DFT results

formula & method & Al–F bond length in the adsorbate [Å] & Al–H bond length in the adsorbate [Å] \\
\hline
AlH(CH3)F adsorbed on Al-terminated γ-TiAl(110) & rev-vdW-DF2 & 1.88 & 1.86 \\